Computed values

| Compound | Space group | System | Method | Remark | Result | expt. |
|---|---|---|---|---|---|---|
| TlBr | P63/mmc | (11-20) surface, 11.2 Å film | DFT-r2SCAN | - | ionization energy 5.33 eV | - |
| IrCu2 | P-3m1 | - | PET-OMat-S (machine-learned potential) | - | energy of formation 0.06 eV/atom | - |
| CdI2-type HfS2 | - | Ni replacing Hf (Ni(Hf)), 1/9 substitution | DD-r2SCANH | - | calculated widest gap near the Fermi level 1.279 eV; calculated gap between filled and empty levels 1.279 eV | undoped HfS2 (P-3m1): band gap 2.0 eV (indirect) |
| Zr3FeCu(110) surface | C2/m | film 9.1 angstroms in thickness | MS-B86bl | - | density of states within about 0.2 eV of the Fermi level 1.009 states/eV per atom | - |
| SrZn2(11-20) surface | P63/mmc | film 8.7 angstroms in thickness | GAM | doubtful: it includes the strain energy of another functional's geometry | surface energy 0.77 J/m2 | - |
| ZrNi2P2 | I4/mmm | - | DFT-r2SCAN | - | density of states within about 0.4 eV of the Fermi level 0.354 states/eV per atom | - |
| BaMg | - | (101) film, about 12 Å thick | vdW-DF-cx | - | work function 2.62 eV | - |
| Zr4CoNi3Ge4 | I-42m | - | SevenNet-0 (machine-learned potential) | - | energy of formation -0.74 eV/atom | - |